First-principles data

Crystal  System  Functional  Length of the newly formed Ge-Si bond in the product [Å]  Length of the newly formed H-Si bond in the product [Å]
otherwise H-covered Si(110)  reaction GeH4(g) → GeH3* + H* (dissociative adsorption) at two top atoms that surface each other across a trough (bare Si and bare Si), 1.25 nm² cell  r²SCAN+rVV10  2.39  1.49